DFT (r2SCAN) predicts that interstitial Li at the In core of the 30° Shockley partial in InP (F-43m) (Burgers vector 1/6⟨112⟩, line along ⟨110⟩, glide plane (111), core structure: glide set, with its core atoms paired along the line, one defect per 16.7 Å of line) has a shortest interatomic distance from Li in the bulk crystal (charge state +1) of 2.54 angstrom and a Löwdin atomic charge on Li in the bulk (q = +1) of 0.75 e.